Computed values

P42/nmc ZrO2 containing 3.12 cation% Gd, 3.12 cation% Sc and compensating vacancies on 1.56% of O sites, stress-free, Zr30GdScO63 SQS supercell, one configuration by r2SCAN+rVV10 => density 6.091 g/cm³, effective polar phonon frequency 216 cm-1
monoclinic P21/c Hf0.5Zr0.5O2 co-doped with Sc (12.5%) and Nb (12.5%) on the cation sublattice, stress-free, Hf12Zr12Sc4Nb4O64 SQS supercell, one configuration by r2SCAN+rVV10 => density 7.318 g/cm³, effective polar phonon frequency 344 cm-1
titanium disilicide (TiSi2) in Cmcm, randomly distributed Si vacancies, 6.1 defects per 100 lattice sites, i.e. 9% of the Si sublattice by PBEsol => density 3.99 g/cm³, volume change from the perfect crystal with as many sites (uncertain by 0.5 points or more) -1.5 %
AlN (wurtzite), Ga content 4.17% and Y content 4.17% of cation sites, stress-free, Al44Ga2Y2N48 SQS supercell, one configuration by r2SCAN+rVV10 => density 3.527 g/cm³, effective polar phonon frequency (perpendicular to c) 652 cm-1, effective polar phonon frequency (along c) 594 cm-1